| formula | case | method | remark | calculated band gap E_g at Γ of the pristine host (no molecule present) [eV] | calculated zone-centre energy gap of the cell before the neighbouring molecule reacts [eV] | calculated zone-centre energy gap of the cell at the reaction's saddle point [eV] | calculated product-state energy gap of the cell at the Gamma point [eV] |
|---|---|---|---|---|---|---|---|
| a-Y2Si2O7 | reaction Y-O + NH3 → Y-NH2 + H-O of one molecule with one Y-O bond, at one 2.39 Å bond chosen for a low-lying TS, where the attacked Y has 8 O neighbors and the leaving O has 1 Si and 2 Y, at 92° and 112° to the bond | r2SCAN+rVV10 | a learned potential made the glass | 4.62 | 4.70 | 4.65 | 4.58 |